wurtzite-structured Al0.67Sc0.33N(0001) thin film with hafnium (0001) top and bottom electrodes shorted together, single-domain film of 8 cation layers, zigzag-chain ordering of the minority cation, hcp Hf coherently strained to the film / r2SCAN+rVV10 (remark: not checked against measurements; an interface reacted; a band edge is near the Fermi level in r2SCAN+rVV10, so carriers may spill into the film) / electric field across the film thickness (negative when opposing the polarisation) 4.2 MV/cm
a shorted capacitor of polar (Pca21) Hf0.5Zr0.5O2 (001) between Mo(110) electrodes, 8 cation planes thick, ordered alloy, bcc Mo strained to fit the film, abrupt single-domain model, polarization counted from cubic fluorite / LDA on r2SCAN+rVV10 geometries (remark: not checked against measurements) / electric field across the film thickness (negative when opposing the polarisation) -1.2 MV/cm
short-circuited SrMoO3/PbTiO3/SrMoO3 (001) capacitor with a tetragonal P4mm film and MoO2-terminated electrodes, abrupt interfaces, cubic-phase perovskite SrMoO3 strained to match a single-domain, PbO-terminated film of 17 cation planes / PBEsol on r2SCAN+rVV10 geometries (remark: not checked against measurements; sensitive to the k-mesh; carriers spilled into the film in r2SCAN+rVV10, so barriers and fields reflect a pinned band edge, not the interface) / electric field across the film thickness (negative when opposing the polarisation) -2.6 MV/cm
IrAl(110)/Pca2_1-HfO2(001)/IrAl(110) heterostructure under short-circuit boundary conditions, single-domain slab with 8 cation planes, IrAl in the CsCl structure strained to fit it, atomically abrupt interfaces, polarization measured from the cubic fluorite structure / RPBE on r2SCAN+rVV10 geometries (remark: not checked against measurements; sensitive to the k-mesh) / electric field across the film thickness (negative when opposing the polarisation) 0.1 MV/cm
shorted FeCAP made of (001)-oriented Pca21 Hf0.5Zr0.5O2 and (111)-oriented, titanium-terminated TiN electrodes, 8 cation planes thick, ordered alloy, rock-salt TiN strained to fit the film, abrupt single-domain model, polarization counted from cubic fluorite, with 1/6 O removed for each outermost cation at its top interface, polarized toward the top interface / r2SCAN+rVV10 (remark: not checked against measurements; a band edge is near the Fermi level in r2SCAN+rVV10, so carriers may spill into the film) / electric field across the film thickness (negative when opposing the polarisation) -3.2 MV/cm
metal–ferroelectric–metal stack (P4mm BaTiO3 (001) film, RhAl (001) electrodes with Rh termination, short-circuited), 16 cation planes thick, ending in TiO2 below and BaO above, CsCl-type RhAl strained to fit the film, abrupt single-domain model, polarized toward the top interface, reached by spontaneous reversal from the opposite polarity / PBEsol on r2SCAN+rVV10 geometries (remark: not checked against measurements; the electrode is strained by up to 5.7%; a band edge may be pinned at the Fermi level) / electric field across the film thickness (negative when opposing the polarisation) 0.6 MV/cm
short-circuited TiN(001)/PbTiO3(001)/TiN(001) heterostructure with PbTiO3 in the tetragonal P4mm phase, 17 cation planes thick, ending in TiO2, rock-salt TiN strained to fit the film, abrupt single-domain model / TASK on r2SCAN+rVV10 geometries (remark: not checked against measurements; the electrode is strained by up to 8.1%; sensitive to the k-mesh; carriers spilled into the film in r2SCAN+rVV10, so barriers and fields reflect a pinned band edge, not the interface) / electric field across the film thickness (negative when opposing the polarisation) -1.1 MV/cm
short-circuited Ru(0001)/Pca2_1-Hf0.5Zr0.5O2(111)/Ru(0001) heterostructure, 6 cation planes thick, ordered alloy, at -2% biaxial strain, hcp Ru strained to fit the film, abrupt single-domain model, polarization counted from cubic fluorite / RPBE on r2SCAN+rVV10 geometries (remark: not checked against measurements) / electric field across the film thickness (negative when opposing the polarisation) 1.4 MV/cm
a shorted capacitor of polar (Pca21) Hf0.5Zr0.5O2 (001) between W(110) electrodes, 8 cation planes thick, ordered alloy, bcc W strained to fit the film, abrupt single-domain model, polarization counted from cubic fluorite, with 1/2 O added and 1/2 H added for each outermost cation at its top interface, polarized away from the top interface / LDA on r2SCAN+rVV10 geometries (remark: not checked against measurements) / electric field across the film thickness (negative when opposing the polarisation) 1.0 MV/cm
short-circuited TiC(001)/KNbO3(001)/TiC(001) heterostructure with KNbO3 in the tetragonal P4mm phase, 17 cation planes thick, ending in KO, rock-salt TiC strained to fit the film, abrupt single-domain model / LDA on r2SCAN+rVV10 geometries (remark: not checked against measurements; the electrode is strained by up to 8.1%; sensitive to the k-mesh; carriers spilled into the film in r2SCAN+rVV10, so barriers and fields reflect a pinned band edge, not the interface) / electric field across the film thickness (negative when opposing the polarisation) -1.9 MV/cm
short-circuited NbN(111)/ZnO(0001)/NbN(111) capacitor with a wurtzite film and Nb-terminated electrodes, slab spanning 8 cation planes, NaCl-structure NbN constrained to the film's in-plane lattice, one domain / LDA on r2SCAN+rVV10 geometries (remark: not checked against measurements; an interface reacted; carriers spilled into the film in r2SCAN+rVV10, so barriers and fields reflect a pinned band edge, not the interface) / electric field across the film thickness (negative when opposing the polarisation) 4.1 MV/cm
a shorted capacitor of wurtzite AlN (0001) between MoSi2(110) electrodes, 8 cation planes thick, tetragonal MoSi2 strained to fit the film, abrupt single-domain model / RPBE on r2SCAN+rVV10 geometries (remark: not checked against measurements; an electrode reconstructed) / electric field across the film thickness (negative when opposing the polarisation) -0.3 MV/cm